Simulation summary

Task: estimate the CAM-B3LYP result for Mg5SnS4Te2 [P3m1].
Answer: calculated band gap 4.11 eV

Q: What does r2SCAN give for La3MnSb5 [P63/mcm]?
A: The calculated band gap is 0.00 eV.

Task: estimate the r2SCAN50 result for CuCdAlTe3 [Cm].
Answer: calculated band gap 3.89 eV

Task: estimate the r2SCAN result for Nb2Ni [Fmmm].
Answer: calculated band gap 0.00 eV